Computed values

| Formula | System | Functional | Remark | Result |
|---|---|---|---|---|
| amorphous indium gallium zinc oxide with an atomic ratio of In:Ga:Zn = 10:1:1 | O atom (bonded to 4 In; 3.38 Å from the defect) at an O vacancy holding one H (charge +1; as H on metal; the missing O was bonded to 4 In; nearest metals In at 2.0 Å, In at 2.3 Å, In at 2.6 Å, In at 2.7 Å and Ga at 3.4 Å) | LAK on r²SCAN geometries | such values missed their lab check; a learned potential made the glass | ¹⁷O C_Q 3.15 MHz |
| a free-standing (010) film of 5 cation layers cut from monoclinic (P21/c) HfO2 | bare | HSE06 on r²SCAN+rVV10 geometries | not checked against measurements; it may have no barrier to the lower form; only metastable | E_surf (mean of both faces) 1.79 J m⁻²; energy with respect to the bulk monoclinic (P21/c) phase 587.3 meV per cation; abs. face-to-face vacuum-level offset 0.09 eV |